First-principles data

crystal & symmetry & system & measured & functional & remark & result \\
\hline
orthorhombic CrOCl (chromium(III) oxychloride) & Pmmn, orthorhombic & Vac$_\text{O}^{0}$ defect, 24 atoms per supercell & undoped CrOCl (Pmmn): band gap 3.2 eV & r2SCAN+rVV10 & - & computed widest gap near the Fermi level 0.918 eV; computed gap between filled and empty levels 0.918 eV \\
rhombohedral Zr$_{3}$Ge$_{3}$N$_{8}$ & R3, rhombohedral & Vac$_\text{N}^{0}$ defect (next to 1 Ge and 2 Zr), 28 atoms per supercell & - & DFT (LDA) & - & computed widest gap near the Fermi level 1.036 eV; computed gap between filled and empty levels 0.022 eV \\
rhombohedral Pt$_{4}$P$_{7}$Sb & R3, rhombohedral & - & - & DFT-PBE & - & computed widest gap near the Fermi level 0.667 eV; computed gap between filled and empty levels 0.667 eV \\
wurtzite aluminum nitride & - & Sn$_\text{Al}$ defect, 1 in every 18 substituted & undoped AlN (2H, P63mc): band gap 6.2 eV (direct) & DFT-PBE & - & computed widest gap near the Fermi level 3.047 eV; computed gap between filled and empty levels 0.000 eV \\
Mg6O5S & P2/m & - & - & rVV10 & - & computed widest gap near the Fermi level 2.017 eV; computed gap between filled and empty levels 2.017 eV \\
2H-tungsten disulfide & P6$_{3}$/mmc, hexagonal & - & band gap 1.35 eV (2H, bulk) & B3LYP & - & computed widest gap near the Fermi level 1.999 eV; computed gap between filled and empty levels 1.999 eV \\
antifluorite rubidium sulfide & Fm$\bar{3}$m, cubic & I$_\text{S}$ defect, dopant: I, 25% & - & DFT-PBEsol & - & computed widest gap near the Fermi level 1.382 eV; computed gap between filled and empty levels 0.000 eV \\
NbVO5 & Pnma & - & - & DFT-PBE & - & computed widest gap near the Fermi level 1.840 eV; computed gap between filled and empty levels 1.840 eV \\
In2SeS & - & sheet & - & DFT-PBEsol & - & computed widest gap near the Fermi level 1.759 eV; computed gap between filled and empty levels 1.759 eV \\
monoclinic Pb$_{5}$S$_{4}$Te & C2/m, monoclinic & - & - & DFT-PBEsol & - & computed widest gap near the Fermi level 0.460 eV; computed gap between filled and empty levels 0.460 eV \\
Cd4SSeTe2 & R3m & neutral Se vacancy, 32-atom cell & - & DFT-PBEsol & - & computed widest gap near the Fermi level 0.328 eV; computed gap between filled and empty levels 0.328 eV \\
B6C3SeS2 & - & neutral Se-on-S antisite in a sheet, 36-atom cell & - & vdW-DF2 & - & computed widest gap near the Fermi level 1.570 eV; computed gap between filled and empty levels 1.570 eV \\
triclinic HfZr$_{3}$O$_{8}$ (hafnium zirconium oxide) & P1, triclinic & Vac$_\text{Zr}^{0}$ defect (site 3 of 3), 36 atoms per supercell & - & vdW-DF-C09 & - & computed widest gap near the Fermi level 3.211 eV; computed gap between filled and empty levels 0.050 eV \\
trigonal Ge$_{2}$Sc$_{2}$Te$_{5}$ & P$\bar{3}$m1, trigonal & Vac$_\text{Te}^{0}$ defect (next to 3 Ge and 3 Sc), 36 atoms per supercell & - & HSE03 & - & computed widest gap near the Fermi level 0.663 eV; computed gap between filled and empty levels 0.663 eV \\
Cd2SSe & P3m1 & - & - & PBE0 & - & computed widest gap near the Fermi level 2.451 eV; computed gap between filled and empty levels 2.451 eV \\
SrPbTi2O6 & P4mm & - & Pb0.5Sr0.5TiO3 (alloy): optical gap 3.55 eV (film) & DFT-HSE06 & - & computed widest gap near the Fermi level 2.883 eV; computed gap between filled and empty levels 2.883 eV \\
AlCl3 & - & neutral Al vacancy in a sheet, 32-atom cell & - & HSE06@PBE & - & computed widest gap near the Fermi level 2.529 eV; computed gap between filled and empty levels 2.084 eV; net spin moment of the cell 1 μB; largest spin moment on one atom 0.229 μB \\
chalcopyrite lithium gallium telluride & - & - & band gap 2.31 eV (chalcopyrite) & DFT-r2SCAN & - & computed widest gap near the Fermi level 2.069 eV; computed gap between filled and empty levels 2.069 eV \\
BiSbSe$_{2}$Te & - & Cl$_\text{Se}$ defect (next to 1 Bi and 2 Sb) in a sheet, 1 in every 8 substituted & - & DFT-PBEsol & - & computed widest gap near the Fermi level 0.751 eV; computed gap between filled and empty levels 0.000 eV \\
tetragonal Hf$_{3}$ZrO$_{8}$ (hafnium zirconium oxide) & I$\bar{4}$2m, tetragonal & Vac$_\text{O}^{0}$ defect (next to 2 Hf), 24 atoms per supercell & - & HSE06@PBE & - & computed widest gap near the Fermi level 3.342 eV; computed gap between filled and empty levels 2.036 eV \\
Y2ScInN4 & P2/m & Hf substituting for Y (site 1 of 2), 1 in 8 & - & DFT-PBEsol & - & computed widest gap near the Fermi level 0.647 eV; computed gap between filled and empty levels 0.000 eV \\
trigonal Sc$_{2}$AlN$_{3}$ (scandium aluminum nitride) & P$\bar{3}$m1, trigonal & C$_\text{N}$ defect (next to 3 Al and 3 Sc), 1 in every 12 substituted & - & DFT-HSE06 & - & computed widest gap near the Fermi level 0.982 eV; computed gap between filled and empty levels 0.000 eV \\
InAl3O6 & R3 & - & - & r2SCAN+rVV10 & - & computed widest gap near the Fermi level 4.431 eV; computed gap between filled and empty levels 4.431 eV \\
tetragonal TlInTe2 & I4/mcm & neutral Te interstitial, 32-atom cell & undoped TlInTe2 (I4/mcm): band gap 0.86 eV (indirect) & HSE06@PBE & doubtful: the step to a band edge, which was taken from another method's bands, may not hold here & computed widest gap near the Fermi level 0.769 eV; computed gap between filled and empty levels 0.769 eV \\